Crystal, Case, Method, Remark, Minimum pseudocubic lattice parameter [Å], bpc (apc ≤ bpc ≤ cpc) [Å], Longest pseudocubic lattice parameter [Å]
"monoclinic HfO₂, space group P21/c, doped with neodymium (6.25% of cation sites) and containing 1.56% compensating oxygen vacancies", "clamped to the polar phase's (111) plane at +2% biaxial strain, in its own lowest orientation, one quasi-random Hf30Nd2O63 cell", DFT (LDA), not checked against measurements, 4.920, 5.071, 5.281
tetragonal (P42/nmc) ZrO2 with Si on 6.25% of the cation sites, "stress-free, one quasi-random Zr30Si2O64 cell", DFT (LDA), not checked against measurements, 5.014, 5.039, 5.084
"ZrO₂:Sc,Cl (P21/c monoclinic) with 3.12% cation-site Sc and 1.56% anion-site Cl", "stress-free, one quasi-random Zr31ScO63Cl cell", DFT (PBEsol), not checked against measurements, 5.130, 5.239, 5.268
monoclinic (P21/c) ZrO₂ in which Ce takes 12.5% of the metal sites by successively filling neighbouring metal planes normal to the a axis of the polar structure, "stress-free, Zr28Ce4O64 cell", DFT (r2SCAN), -, 5.210, 5.262, 5.372
ZrO₂ in the tetragonal P42/nmc phase, "clamped to the polar phase's (001) plane at +1% biaxial strain, in its own lowest orientation", DFT (r2SCAN), not checked against measurements, 5.070, 5.123, 5.339
tetragonal (P42/nmc) HfO₂:Ba with Ba at a cation-site fraction of 6.25% and compensating V_O at an O-site fraction of 3.12%, "clamped to the polar phase's (001) plane at 0% biaxial strain, in its own lowest orientation, one quasi-random Hf30Ba2O62 cell", DFT (r2SCAN), "not checked against measurements; the tetragonal cell is distorted, and is tetragonal only on average", 5.030, 5.120, 5.295
"monoclinic HfO₂, space group P21/c, doped with bismuth (12.5% of cation sites) and containing 3.12% compensating oxygen vacancies", "stress-free, one quasi-random Hf28Bi4O62 cell", DFT (LDA), not checked against measurements, 5.136, 5.148, 5.332
monoclinic (P21/c) Hf0.5Zr0.5O2 with Al on 9.38% of the cation sites and P on 9.38% of the cation sites, "stress-free, one quasi-random Hf13Zr13Al3P3O64 cell", DFT (r2SCAN), not checked against measurements, 5.054, 5.162, 5.354
m-phase Hf₀.₇₅Zr₀.₂₅O₂ with P21/c symmetry, "stress-free, one quasi-random Hf24Zr8O64 cell", DFT (r2SCAN), -, 5.123, 5.192, 5.303
tetragonal (P42/nmc) HfO₂ co-doped with 9.38 at.% La and 9.38 at.% P (cation basis), "stress-free, one quasi-random Hf26La3P3O64 cell", DFT (LDA), "not checked against measurements; the tetragonal cell is distorted, and is tetragonal only on average", 5.071, 5.089, 5.140
tetragonal (P42/nmc) Hf₀.₅Zr₀.₅O₂ doped with 6.25 at.% Ge (cation basis), "clamped to the polar phase's (001) plane at +2% biaxial strain, in its own lowest orientation, one quasi-random Hf15Zr15Ge2O64 cell", DFT (r2SCAN), "not checked against measurements; the tetragonal cell is distorted, and is tetragonal only on average", 5.055, 5.129, 5.408
"co-substituted orthorhombic Hf₀.₅Zr₀.₅O₂ (space group Pbcn, No. 60) with 3.12% Ga occupancy of the cation sites and 1.56% F occupancy of the anion sites", "stress-free, one quasi-random Zr16Hf15GaO63F cell", r2SCAN+rVV10, not checked against measurements, 4.947, 5.193, 5.679